DFT results

DFT-r2SCAN predicts that Ir2NiZn8 (Immm, No. 71) has an imaginary part of the interband dielectric function at 0.5 eV of 75, an imaginary part of the interband dielectric function at 0.75 eV of 45, an imaginary part of the interband dielectric function at 1 eV of 31, an imaginary part of the interband dielectric function at 1.25 eV of 23, an imaginary part of the interband dielectric function at 1.5 eV of 25 and an imaginary part of the interband dielectric function at 2 eV of 20.